First-principles data

| crystal | space group | case | functional | mean atomic volume [Å^3/atom] |
|---|---|---|---|---|
| monoclinic Zn3Ni3Ge2 | Pm | biaxially strained by +0.5% in the (001) plane | PET-OMat-S (machine-learned potential) | 13 |
| Ca2PH | P-6m2 | at 6 GPa | r²SCAN | 24 |
| orthorhombic GaIn2PAs2 | Imm2 | - | MS2 | 25 |
| trigonal AlInPSb | P3m1 | biaxially strained by +1.5% in the (11-20) plane | PET-OMAD-S (machine-learned potential) | 28 |